Calculated properties

We ran r²SCAN on the (001) surface plane of Sr2CuO4 (I4/mmm) (12.2 Å thick) and found that its mean distance to the nearest neighbour is 2.096 Å, its distance between the film's outermost nuclei is 9.996 Å and its shortest distance between two atoms is 1.919 Å. When the (010) surface plane of Fe2SiP (Pmc21) (5.9 Å thick) is calculated with PBEsol (remark: doubtful), the work function is 4.42 eV. We ran PBE+D3(BJ) on a sheet of Janus SnSSe (P3m1) (1 layer) and found that its cleavage energy is 0.35 J/m2. When the neutral Pb self-interstitial in B1 PbSe (32-atom supercell, Pb-rich conditions) is calculated with WC (remark: doubtful), the formation energy is 2.91 eV. We ran PET-OMat-S (machine-learned potential) on W2TaMo (Ama2) and found that its shear modulus (Hill average) is 103.2 GPa, its Young's modulus (Hill average) is 271.6 GPa, its highest zone-centre vibration of the computed cell is 234.9 cm⁻¹, its energy of mixing from WMo and WTa in the Ama2 structure is -12.16 meV/atom, its Poisson's ratio (Hill average) is 0.316 and its longitudinal speed of sound in a polycrystal is 4.912 km/s. When a neutral Ge monovacancy (site 4 of 4) in ordered Ge0.8Si0.2 (C2/m) (calculated in a cell of 30 atoms) is calculated with PBE0 (remark: doubtful), the net spin moment of the cell is 0.500 μB and the largest spin moment on one atom is 0.140 μB. We ran LDA on GeSb2Se2Te2 (R3m) and found that its volume is 27.4 Å³/atom. When a substitutional Mo impurity at the Ta site in ordered Ta0.4Nb0.6N (P-6m2) (1 in every 8 substituted) is calculated with r²SCAN, the lattice constant a is 2.943 Å, the lattice constant c is 14.38 Å, the mean distance from the doped site to its 6 nearest neighbours is 2.209 Å and the change in volume per atom is -0.372 %.